We ran PET-OMat-S (machine-learned potential) on Au$_3$CoCu$_4$Ru (space group Imm2) and found that its volume is 14 Å³ per atom. We ran PBEsol on the CNNb$_2$(11$\bar{2}$0) surface (space group P$\bar{6}$m2) (7.5 Å film) and found that its surface energy is 3.3 J/m². We ran r2SCAN+D3(BJ)-ATM on In$_5$Sr (space group F$\bar{4}$3m) and found that its density of states within about 0.4 eV of the Fermi level is 0.517 states/eV per atom. We ran SOGGA11 on Cu$_4$HfSi$_4$Ti$_2$ (space group Imm2) and found that its density of states within about 0.4 eV of the Fermi level is 0.528 states/eV per atom.